1. monoclinic Ag₂AuGe (C2/c): r2SCAN ρλ along the worst axis 15.8 ×10⁻¹⁶ Ω m²
2. orthorhombic Ca₂Ag₉Zn₃ (C222): r2SCAN ρλ along the worst axis 15.8 ×10⁻¹⁶ Ω m²